When the gas-phase formation of BCl2I and SiH2ClI from BCl3 and SiH2I2 via ligand exchange is calculated with transition-state theory with Eckart tunneling on ωB97M-V//ωB97X-D3(BJ) (remark: not checked against measurements), the log₁₀[k_∞(100 °C)/(cm³ molec⁻¹ s⁻¹)] is -32.6, the log₁₀[k_∞(200 °C)/(cm³ molec⁻¹ s⁻¹)] is -28.8, the log₁₀[k_∞(300 °C)/(cm³ molec⁻¹ s⁻¹)] is -26.3 and the log₁₀[k_∞(400 °C)/(cm³ molec⁻¹ s⁻¹)] is -24.5.
We ran transition-state theory with Eckart tunneling on r2SCAN-D4//ωB97X-D3(BJ) on the gas-phase reaction Hf(CH3)2Cp2 + SiH(NH2)3 → HfH(CH3)Cp2 + Si(CH3)(NH2)3 (second reactant: a molecular model of a hydride on nitride; surface modeled: silicon nitride) (remark: not checked against measurements) and found that its log₁₀[k_∞(100 °C)/(cm³ molec⁻¹ s⁻¹)] is -27.3, its log₁₀[k_∞(200 °C)/(cm³ molec⁻¹ s⁻¹)] is -25.2, its log₁₀[k_∞(300 °C)/(cm³ molec⁻¹ s⁻¹)] is -23.8 and its log₁₀[k_∞(400 °C)/(cm³ molec⁻¹ s⁻¹)] is -22.9.
We ran transition-state theory with Eckart tunneling on PW6B95-D3(BJ)//ωB97X-D3(BJ) on the gas-phase reaction SiCl(CH3)3 + Si(NH2)4 → Si(CH3)3(NHSi(NH2)3) + HCl (second reactant: a molecular model of an amino group; surface modeled: silicon nitride) (remark: not checked against measurements) and found that its log₁₀[k_∞(100 °C)/(cm³ molec⁻¹ s⁻¹)] is -25.7, its log₁₀[k_∞(200 °C)/(cm³ molec⁻¹ s⁻¹)] is -23.5, its log₁₀[k_∞(300 °C)/(cm³ molec⁻¹ s⁻¹)] is -22.1 and its log₁₀[k_∞(400 °C)/(cm³ molec⁻¹ s⁻¹)] is -21.1.
We ran transition-state theory with Eckart tunneling on PBE0-D3(BJ)//ωB97X-D3(BJ) on the gas-phase conversion of Zn(C2H5)2 to Zn(SiCl3)(C2H5) via silylation by SiHCl3 with release of C2H6 (remark: not checked against measurements) and found that its log₁₀[k_∞(100 °C)/(cm³ molec⁻¹ s⁻¹)] is -31.1, its log₁₀[k_∞(200 °C)/(cm³ molec⁻¹ s⁻¹)] is -27.8, its log₁₀[k_∞(300 °C)/(cm³ molec⁻¹ s⁻¹)] is -25.6 and its log₁₀[k_∞(400 °C)/(cm³ molec⁻¹ s⁻¹)] is -24.0.
When the gas-phase abstraction RhCl(PF3)2 + CH3 → Rh(PF3)2 + CH3Cl is calculated with transition-state theory with Eckart tunneling on ωB97M-V//ωB97X-D3(BJ) (remark: not checked against measurements), the log₁₀[k_∞(100 °C)/(cm³ molec⁻¹ s⁻¹)] is -16.5, the log₁₀[k_∞(200 °C)/(cm³ molec⁻¹ s⁻¹)] is -15.8, the log₁₀[k_∞(300 °C)/(cm³ molec⁻¹ s⁻¹)] is -15.3 and the log₁₀[k_∞(400 °C)/(cm³ molec⁻¹ s⁻¹)] is -14.9.
We ran transition-state theory with Eckart tunneling on PBE0-D3(BJ)//ωB97X-D3(BJ) on the gas-phase formation of MoO2BrCl and SiH2BrCl from MoO2Br2 and SiH2Cl2 via ligand exchange (remark: not checked against measurements) and found that its log₁₀[k_∞(100 °C)/(cm³ molec⁻¹ s⁻¹)] is -29.1, its log₁₀[k_∞(200 °C)/(cm³ molec⁻¹ s⁻¹)] is -26.1, its log₁₀[k_∞(300 °C)/(cm³ molec⁻¹ s⁻¹)] is -24.2 and its log₁₀[k_∞(400 °C)/(cm³ molec⁻¹ s⁻¹)] is -22.8.
When the protolytic elimination of CH4 from Zn(CH3)2 + HCOOH to form Zn(HCOO)(CH3) in the gas phase is calculated with transition-state theory with Eckart tunneling on CCSD(T)//ωB97X-D3(BJ) (remark: the same calculation in ωB97M-V missed its lab check on rates; its basis overbinds saddles with such heavy atoms, so the barrier is probably too low), the log₁₀[k_∞(100 °C)/(cm³ molec⁻¹ s⁻¹)] is -14.9, the log₁₀[k_∞(200 °C)/(cm³ molec⁻¹ s⁻¹)] is -14.7, the log₁₀[k_∞(300 °C)/(cm³ molec⁻¹ s⁻¹)] is -14.6 and the log₁₀[k_∞(400 °C)/(cm³ molec⁻¹ s⁻¹)] is -14.4.
When the gas-phase reaction Ru(tmm)(CO)2 + Si(NH2)(OSiH3)3 → RuH(NHSi(OSiH3)3)(tmm)(CO)2 (second reactant: a molecular model of an amino group on oxide; surface modeled: silicon oxynitride; tmm: trimethylenemethane) is calculated with transition-state theory with Eckart tunneling on ωB97M-V//ωB97X-D3(BJ) (remark: not checked against measurements; in ωB97M-V at 300 °C it's limited by the product's own Gibbs energy, so only an upper bound; the pair has a much lower bound form, so the molecule may stay on the site instead; a species has a lower, rearranged form; needs a change of spin, so may be far slower; a species is a high-lying triplet, not what would really form), the log10 of the high-pressure-limit rate constant (cm³ molecule⁻¹ s⁻¹) for the singlet pathway at 100 °C is -36.3, the log10 of the high-pressure-limit rate constant (cm³ molecule⁻¹ s⁻¹) for the singlet pathway at 200 °C is -32.0, the log10 of the high-pressure-limit rate constant (cm³ molecule⁻¹ s⁻¹) for the singlet pathway at 300 °C is -29.1 and the log10 of the high-pressure-limit rate constant (cm³ molecule⁻¹ s⁻¹) for the singlet pathway at 400 °C is -27.0.
We ran transition-state theory with Eckart tunneling on PBE0-D3(BJ)//ωB97X-D3(BJ) on the gas-phase abstraction reaction of MoCl4 with CH3 to give MoCl3 and CH3Cl (remark: not checked against measurements) and found that its log₁₀[k_∞(100 °C)/(cm³ molec⁻¹ s⁻¹)] is -15.8, its log₁₀[k_∞(200 °C)/(cm³ molec⁻¹ s⁻¹)] is -15.1, its log₁₀[k_∞(300 °C)/(cm³ molec⁻¹ s⁻¹)] is -14.6 and its log₁₀[k_∞(400 °C)/(cm³ molec⁻¹ s⁻¹)] is -14.2.
When the protolytic elimination of H2 from SiHCl3 + (CH3)2NNH2 to form SiCl3NHN(CH3)2 in the gas phase is calculated with transition-state theory with Eckart tunneling on ωB97M-V//ωB97X-D3(BJ) (remark: this method missed its lab check on rates), the log₁₀[k_∞(100 °C)/(cm³ molec⁻¹ s⁻¹)] is -35.4, the log₁₀[k_∞(200 °C)/(cm³ molec⁻¹ s⁻¹)] is -31.4, the log₁₀[k_∞(300 °C)/(cm³ molec⁻¹ s⁻¹)] is -28.7 and the log₁₀[k_∞(400 °C)/(cm³ molec⁻¹ s⁻¹)] is -26.7.
When the gas-phase protolysis MoH2Cp2 + HI → MoHCp2I + H2 is calculated with transition-state theory with Eckart tunneling on PBE0-D3(BJ)//ωB97X-D3(BJ) (remark: the same calculation in ωB97M-V missed its lab check on rates), the log₁₀[k_∞(100 °C)/(cm³ molec⁻¹ s⁻¹)] is -22.6, the log₁₀[k_∞(200 °C)/(cm³ molec⁻¹ s⁻¹)] is -20.6, the log₁₀[k_∞(300 °C)/(cm³ molec⁻¹ s⁻¹)] is -19.2 and the log₁₀[k_∞(400 °C)/(cm³ molec⁻¹ s⁻¹)] is -18.2.
We ran transition-state theory with Eckart tunneling on r2SCAN-D4//ωB97X-D3(BJ) on the gas-phase reaction HfI4 + SiF(OH)(OSiH3)2 → Hf(OSiF(OSiH3)2)I3 + HI (second reactant: a molecular model of a silanol beside a fluoride; surface modeled: silica) (remark: not checked against measurements; another of the model's groups binds in the highest saddle, which may lie too low) and found that its log₁₀[k_∞(100 °C)/(cm³ molec⁻¹ s⁻¹)] is -17.8, its log₁₀[k_∞(200 °C)/(cm³ molec⁻¹ s⁻¹)] is -17.6, its log₁₀[k_∞(300 °C)/(cm³ molec⁻¹ s⁻¹)] is -17.4 and its log₁₀[k_∞(400 °C)/(cm³ molec⁻¹ s⁻¹)] is -17.3.
When the gas-phase insertion pathway from Al(CH3)2Cl + SiH2 to Al(SiH2Cl)(CH3)2 is calculated with transition-state theory with Eckart tunneling on ωB97M-V//ωB97X-D3(BJ) (remark: this method missed its lab check on rates; in ωB97M-V at 300 °C it's limited by collisions, so only an upper bound; overstated, as the saddle lies below the reactants; may be far slower at low pressure), the log₁₀[k_∞(100 °C)/(cm³ molec⁻¹ s⁻¹)] is -9.3, the log₁₀[k_∞(200 °C)/(cm³ molec⁻¹ s⁻¹)] is -9.3, the log₁₀[k_∞(300 °C)/(cm³ molec⁻¹ s⁻¹)] is -9.2 and the log₁₀[k_∞(400 °C)/(cm³ molec⁻¹ s⁻¹)] is -9.2.
When the gas-phase reaction MoOF4 + HOSiH2OSiH2OH → Mo(OSiH2OSiH2OH)(OH)F4 (second reactant: a molecular model of a pair of neighbouring silanols; surface modeled: silica) is calculated with transition-state theory with Eckart tunneling on PBE0-D3(BJ)//ωB97X-D3(BJ) (ωB97X-V for some structures) (remark: not checked against measurements; a proton relay through the neighboring OH wasn't searched, and can be far lower), the log₁₀[k_∞(100 °C)/(cm³ molec⁻¹ s⁻¹)] is -25.7, the log₁₀[k_∞(200 °C)/(cm³ molec⁻¹ s⁻¹)] is -23.7, the log₁₀[k_∞(300 °C)/(cm³ molec⁻¹ s⁻¹)] is -22.3 and the log₁₀[k_∞(400 °C)/(cm³ molec⁻¹ s⁻¹)] is -21.3.
When the gas-phase reaction H2O + Si(OCH3)(OSiH3)3 → Si(OH)(OSiH3)3 + CH3OH (second reactant: a molecular model of a methoxy group; surface modeled: silica) is calculated with transition-state theory with Eckart tunneling on ωB97M-V//ωB97X-D3(BJ) (remark: not checked against measurements), the log₁₀[k_∞(100 °C)/(cm³ molec⁻¹ s⁻¹)] is -54.5, the log₁₀[k_∞(200 °C)/(cm³ molec⁻¹ s⁻¹)] is -46.0, the log₁₀[k_∞(300 °C)/(cm³ molec⁻¹ s⁻¹)] is -40.4 and the log₁₀[k_∞(400 °C)/(cm³ molec⁻¹ s⁻¹)] is -36.5.
We ran transition-state theory with Eckart tunneling on PBE0-D3(BJ)//ωB97X-D3(BJ) on the gas-phase ligand exchange NbCl5 + SiH3N(CH3)2 → Nb(N(CH3)2)Cl4 + SiH3Cl (remark: not checked against measurements) and found that its log₁₀[k_∞(100 °C)/(cm³ molec⁻¹ s⁻¹)] is -19.0, its log₁₀[k_∞(200 °C)/(cm³ molec⁻¹ s⁻¹)] is -18.4, its log₁₀[k_∞(300 °C)/(cm³ molec⁻¹ s⁻¹)] is -18.0 and its log₁₀[k_∞(400 °C)/(cm³ molec⁻¹ s⁻¹)] is -17.6.
We ran transition-state theory with Eckart tunneling on PBE0-D3(BJ)//ωB97X-D3(BJ) on the gas-phase reaction MoO2Br2 + SiF(OSiH3)3 → MoO(OSi(OSiH3)3)Br2F (second reactant: a molecular model of a fluoride; surface modeled: silica) (remark: not checked against measurements; part of the path wasn't followed, so the barrier may be higher) and found that its log₁₀[k_∞(100 °C)/(cm³ molec⁻¹ s⁻¹)] is -28.7, its log₁₀[k_∞(200 °C)/(cm³ molec⁻¹ s⁻¹)] is -26.2, its log₁₀[k_∞(300 °C)/(cm³ molec⁻¹ s⁻¹)] is -24.5 and its log₁₀[k_∞(400 °C)/(cm³ molec⁻¹ s⁻¹)] is -23.3.
We ran transition-state theory with Eckart tunneling on CCSD(T)//ωB97X-D3(BJ) on Mo(CO)5 + H2O → MoH(OH)(CO)5 (gas phase, oxidative addition) (remark: the same calculation in ωB97M-V missed its lab check on rates; may be far slower at low pressure; its basis overbinds saddles with such heavy atoms, so the barrier is probably too low) and found that its log₁₀[k_∞(100 °C)/(cm³ molec⁻¹ s⁻¹)] is -26.7, its log₁₀[k_∞(200 °C)/(cm³ molec⁻¹ s⁻¹)] is -23.8, its log₁₀[k_∞(300 °C)/(cm³ molec⁻¹ s⁻¹)] is -21.8 and its log₁₀[k_∞(400 °C)/(cm³ molec⁻¹ s⁻¹)] is -20.3.
We ran transition-state theory with Eckart tunneling on ωB97M-V//ωB97X-D3(BJ) on the gas-phase abstraction SiCl(CH3)3 + H → SiCl(CH2)(CH3)2 + H2 and found that its log₁₀[k_∞(100 °C)/(cm³ molec⁻¹ s⁻¹)] is -15.7, its log₁₀[k_∞(200 °C)/(cm³ molec⁻¹ s⁻¹)] is -14.7, its log₁₀[k_∞(300 °C)/(cm³ molec⁻¹ s⁻¹)] is -13.9 and its log₁₀[k_∞(400 °C)/(cm³ molec⁻¹ s⁻¹)] is -13.4.
We ran transition-state theory with Eckart tunneling on ωB97M-V//ωB97X-D3(BJ) on the protolytic elimination of H2 from SiH2Cl2 + CH3OH to form SiHCl2OCH3 in the gas phase (remark: this method missed its lab check on rates) and found that its log₁₀[k_∞(100 °C)/(cm³ molec⁻¹ s⁻¹)] is -29.3, its log₁₀[k_∞(200 °C)/(cm³ molec⁻¹ s⁻¹)] is -26.2, its log₁₀[k_∞(300 °C)/(cm³ molec⁻¹ s⁻¹)] is -24.1 and its log₁₀[k_∞(400 °C)/(cm³ molec⁻¹ s⁻¹)] is -22.6.
We ran transition-state theory with Eckart tunneling on ωB97M-V//ωB97X-D3(BJ) on RhCl3 + H2 → RhH2Cl3 (gas phase, oxidative addition) (remark: this method missed its lab check on rates; a ground state's spin is unsure; one step's saddle wasn't found in DFT; a far lower saddle may exist; may be far slower at low pressure; another path may be far faster) and found that its log₁₀[k_∞(100 °C)/(cm³ molec⁻¹ s⁻¹)] is -13.8, its log₁₀[k_∞(200 °C)/(cm³ molec⁻¹ s⁻¹)] is -13.3, its log₁₀[k_∞(300 °C)/(cm³ molec⁻¹ s⁻¹)] is -13.0 and its log₁₀[k_∞(400 °C)/(cm³ molec⁻¹ s⁻¹)] is -12.8.
We ran transition-state theory with Eckart tunneling on PW6B95-D3(BJ)//ωB97X-D3(BJ) on the gas-phase ligand exchange NbF5 + SiCl4 → NbClF4 + SiCl3F (remark: not checked against measurements) and found that its log₁₀[k_∞(100 °C)/(cm³ molec⁻¹ s⁻¹)] is -22.8, its log₁₀[k_∞(200 °C)/(cm³ molec⁻¹ s⁻¹)] is -21.1, its log₁₀[k_∞(300 °C)/(cm³ molec⁻¹ s⁻¹)] is -19.9 and its log₁₀[k_∞(400 °C)/(cm³ molec⁻¹ s⁻¹)] is -19.0.
When the gas-phase reaction CoCp(CO) + B(OH)(OSiH3)2 → CoH(OB(OSiH3)2)Cp(CO) (second reactant: a molecular model of boron's hydroxyl; surface modeled: silica) is calculated with transition-state theory with Eckart tunneling on r2SCAN-D4//ωB97X-D3(BJ) (remark: not checked against measurements; needs a change of spin, so may be far slower), the log10 of the high-pressure-limit rate constant (cm³ molecule⁻¹ s⁻¹) for the singlet pathway at 100 °C is -22.2, the log10 of the high-pressure-limit rate constant (cm³ molecule⁻¹ s⁻¹) for the singlet pathway at 200 °C is -21.1, the log10 of the high-pressure-limit rate constant (cm³ molecule⁻¹ s⁻¹) for the singlet pathway at 300 °C is -20.3 and the log10 of the high-pressure-limit rate constant (cm³ molecule⁻¹ s⁻¹) for the singlet pathway at 400 °C is -19.7.
We ran transition-state theory with Eckart tunneling on PW6B95-D3(BJ)//ωB97X-D3(BJ) on the gas-phase abstraction InF3 + CH3 → InF2 + CH3F and found that its log₁₀[k_∞(100 °C)/(cm³ molec⁻¹ s⁻¹)] is -17.2, its log₁₀[k_∞(200 °C)/(cm³ molec⁻¹ s⁻¹)] is -16.0, its log₁₀[k_∞(300 °C)/(cm³ molec⁻¹ s⁻¹)] is -15.3 and its log₁₀[k_∞(400 °C)/(cm³ molec⁻¹ s⁻¹)] is -14.7.